First-principles data

According to DFT-r2SCAN, LiP5 (Amm2) has a heat of formation of -0.17 eV per atom.
At the DFT-r2SCAN level, Ba4O5 (I4mm) shows a hydrostatic charge constant (dh) of 11.6 pC/N, a minimum principal converse piezoelectric coefficient d with the field along the polar axis of -3.9 pC/N, a max. piezoelectric shear coefficient d_shear of 16.9 pC/N and a max. thickness-shear k² of 5.3 %.
According to DFT-PBEsol, distrontium nitride (P-3m1) has a density of 3.66 g/cm³ and a DOS at the Fermi level of 0.31 per eV per atom. Experiment gives Sr2N (R-3m) a density of 3.547 g/cm³ (X-ray).
According to DFT-r2SCAN, Be2Au2Th (I4/mmm) has a net spin moment of 0.00 μB/atom.